At the HSE06-D3(BJ)//r2SCAN+rVV10 with a CCSD(T) cluster correction level, the etch step (*O)SiF3 + H2O(g) → *OH + SiF3(OH)(g) (H2O breaking the last Si-O back bond; once the site has reacted with 2 HF) on a-SiO₂ with 4.1 F atoms/nm² (Si site with initial Si-F bond lengths of 1.56, 1.57 and 1.57 Å and Si-O of 1.60 Å, cleavage of the 1.60 Å bond, 1.45 nm² surface cell) (remark: r2SCAN+rVV10 missed its lab check on barriers; one patch of a glass that a learned potential made; one site of one small amorphous model; the surface is metastable, as it has a lower form) shows an activation energy from the adsorbed state of 1.41 eV, an energy of the transition state with respect to the infinitely separated reactants of 0.86 eV and a reverse barrier from the adsorbed products of 1.07 eV.
At the RPBE//r2SCAN+rVV10 level, the reaction SnH3* + H* → SnH2* + H2(g) (elimination from an adsorbed fragment; the group's H leaves with the other site's H) at neighbouring atoms of two dimers in one row (Ge-SnH3 and Ge-H) on otherwise H-covered Ge(001)-2×1 (2.56 nm² cell) (remark: not checked against measurements) shows an activation energy E_a of 1.59 eV and a reverse barrier from the adsorbed products of 1.29 eV.